According to r²SCAN+rVV10, C15H12ClF2N3O3 [P-1] has a N 2p electron count per atom (filled states) of 3.2, an occupied N 2p band centre relative to the VBM of -5.00 eV, a Cl 3p electron count per atom (filled states) of 5.0, an occupied Cl 3p band centre relative to the VBM of -3.65 eV, a F 2p electron count per atom (filled states) of 5.0 and an occupied F 2p band centre relative to the VBM of -6.77 eV.